Computed values

RuSi2 in Cmce was studied in r²SCAN, on the structure from r²SCAN, where its electronic contribution to the dielectric constant (r2SCAN) equals 17.88. Within r²SCAN, on the structure from r²SCAN, KGaSb₄ in Pnma is found to have an electronic contribution to the dielectric constant (r2SCAN) of 11.47. Dy₂TeS₂ in Immm was studied in r²SCAN, on the structure from HSE06, where its electronic contribution to the dielectric constant (r2SCAN) equals 6.17. Within r²SCAN, on the structure from HSEsol, Ag2ZnSnS4 in I-42m is found to have an electronic contribution to the dielectric constant (r2SCAN) of 6.79. Within r²SCAN, on the structure from HSE06, SrZnO2 in Pnma is found to have an electronic contribution to the dielectric constant (r2SCAN) of 3.88. Within r²SCAN, on the structure from HSEsol, AgHg₂AlTe₄ in I4̄2m is found to have an electronic contribution to the dielectric constant (r2SCAN) of 10.32. Within r²SCAN, on the structure from HSEsol, wurtzite ZnS in P6₃mc is found to have an electronic contribution to the dielectric constant (r2SCAN) of 5.39. In experiments on ZnS (phase not stated), the electronic permittivity is 5.13. Within r²SCAN, on the structure from HSEsol, Ga₂SnTe in I4̄2d is found to have an electronic contribution to the dielectric constant (r2SCAN) of 15.85.